Calculations on orthorhombic BaGe$_{2}$O$_{5}$ (Cmce) with AMSET without the carriers' screening of phonons (r2SCAN's bands fitted to HSE06's, with spin-orbit coupling) yield a hole mobility at 600 K (AMSET) of 1 cm2/V·s, a p-type PF_max (AMSET, 600 K) of 1.3 μW/(cm K²), a Seebeck coefficient calculated with AMSET at 600 K and a hole concentration of 10¹⁹ cm⁻³ of 506 μV K⁻¹, a maximum p-type thermoelectric figure of merit at 600 K (assumed κ$_{L}$) of 0.07, a hole mobility μ$_{h}$ at 600 K along the second-highest-mobility axis (AMSET) of 0.0 cm2/V·s and an intrinsic hole–polar-phonon scattering rate at 600 K of 880.9 per ps. Calculations on monoclinic SrCaCoN$_{2}$ (C2/m) with DFT (r2SCAN) yield a cell volume per atom of 17.1 Å3/atom. Calculations on the (010) surface of Sc3Hf3N5 (C2/m) with DFT (r2SCAN) yield an electron work function of 2.43 eV. Calculations on orthorhombic MgAg$_{2}$Au$_{3}$ (Cmmm) with DFT (r2SCAN) yield a bulk modulus of 116 GPa. Calculations on monoclinic Ag$_{2}$MgGeO$_{4}$ (Pc) with DFT (r2SCAN) yield a magnetization M of 0.00 μB/atom. With DFT (r2SCAN), we obtain for C15 CaNi$_{2}$ (Fd$\bar{3}$m) a degree of cancellation of the positive thermal expansivity contribution by negative-γ phonon modes at T = 300 K (r2SCAN meta-GGA) of 0.00 % and a fully quasi-harmonic mean linear thermal expansivity at T = 300 K computed with r2SCAN of 15.9 ppm/K. Calculations on orthorhombic Sc$_{2}$W$_{3}$O$_{12}$ (Pbcn) with hybrid DFT (HSE06) yield a calculated smallest direct band-gap energy E$_{g}$,dir of 5.85 eV, a ρ of 4.37 g/cm³ and a formation energy with respect to competing phases of -56 meV per atom. In the lab, Sc2W3O12 (Pbcn) shows a density of 4.49 g/cm³. Calculations on tetragonal Bi$_{2}$OS$_{2}$ (P4/nmm) with Boltzmann equation in r2SCAN+rVV10 yield an off-diagonal fraction κ$_{OD}$/κ$_{L}$ at 300 K (BTE, r2SCAN) of 8.87 %, a ratio of maximum to minimum directional lattice thermal conductivity at 300 K from the Boltzmann transport equation with the r2SCAN functional of 4.16, a r2SCAN BTE phonon thermal conductivity κ$_{ph}$ in the direction of poorest heat conduction at 300 K of 0.94 W/(m·K), a mean relative spectral width of the phonon modes at 300 K from Boltzmann transport theory at the r²SCAN level of 4.97 % and an average lattice thermal conductivity at 300 K from the Boltzmann transport equation with r2SCAN of 2.91 W/(m·K). Calculations on the trigonal MgAs$_{2}$O$_{6}$ (10$\bar{1}$2) surface (P$\bar{3}$1m) with DFT (r2SCAN) yield an ionization potential of 7.72 eV. Calculations on PbSi3O8 (P3221) with DD-RSH-CAM with spin-orbit coupling yield a calculated DD-RSH-CAM E$_{g}$(min. direct) − E$_{g}$(fundamental) of 0.00 eV. Calculations on rhombohedral CaZr(BO$_{3}$)$_{2}$ (R$\bar{3}$) with hybrid DFT (HSE06) yield a calculated VBM–CBM gap of 6.27 eV. With DD-r2SCANH with spin-orbit coupling, we obtain for Ge4SiS6 (Cc) a bandgap difference (lowest direct − fundamental, DD-r2SCANH) of 0.15 eV. Calculations on TiTa (P21/m) with DFT (r2SCAN) yield a median-to-maximum ratio of the plasma frequencies along the three principal axes of 0.84, a solar-weighted absorptance of a planar surface of 37 %, a visible light transmittance of a film 10 nm thick of 24 %, a quasi-static Q$_{LSPR}$ (−ε$_{1}$/ε$_{2}$) at 633 nm of 0.18, a reflectance at 633 nm of 57 % and a 633 nm reflectivity contrast between light polarizations of 8 points. With DFT (r2SCAN), we obtain for Sr2Ta2O7 (Fd-3m) a bulk modulus of 168 GPa. With DFT (r2SCAN), we obtain for the rhombohedral BaZn(CO$_{3}$)$_{2}$ (10$\bar{1}$4) surface (R$\bar{3}$) an ionization potential of 6.18 eV. With an optimally tuned hybrid with spin-orbit coupling, we obtain for rhombohedral TlZnGaO$_{4}$ (R3m) a calculated VBM–CBM gap of 2.39 eV. With DFT (r2SCAN), we obtain for monoclinic ZrNb$_{5}$C$_{5}$ (C2/m) a median-to-maximum ratio of the plasma frequencies along the three principal axes of 0.96, a solar-weighted absorptance of a planar surface of 46 %, a visible light transmittance of a film 10 nm thick of 22 %, a quasi-static Q$_{LSPR}$ (−ε$_{1}$/ε$_{2}$) at 633 nm of 0.00, a reflectance at 633 nm of 53 % and a 633 nm reflectivity contrast between light polarizations of 4 points. With Boltzmann equation in r2SCAN, we obtain for LaGaTe2 (R-3m) (temperature: 300) a mean relative spectral width of the phonon modes at 300 K from Boltzmann transport theory at the r²SCAN level of 12.64 %. With DFT (r2SCAN), we obtain for Sc6Ru5Ag (P-3m1) a ρ(300 K) for 8 nm × 8 nm wire from r2SCAN of 20.9 μΩ·cm. Calculations on Bi3ScS6 (R-3) with hybrid DFT (HSE06) yield a calculated VBM–CBM gap of 2.35 eV. With r2SCAN+rVV10, we obtain for orthorhombic SrReN$_{3}$ (Pbcm) a magnetization M of 0.00 μB/atom. Calculations on the (021) surface of W3B (Cmcm) with DFT (r2SCAN) yield an E$_{surf}$ of 3.24 J/m^2. Calculations on trigonal AlGeO$_{3}$ (P$\bar{3}$1m) with hybrid DFT (HSE06) yield a magnetization M of 0.00 μB/atom. Calculations on NaCuTe (P4/nmm) with DFT (r2SCAN) yield a magnetization M of 0.00 μB/atom.